Calculated properties

## Ge in Si(001) (strain −1%, Δμ_Te = −0.65 eV)
DFT (r2SCAN) results
surface energy per unit area: 0.805 J/m^2
mean surface stress: -1.35 N/m
separation from the nearest phase boundary: 0.59 eV
seg. energy: -0.00676 eV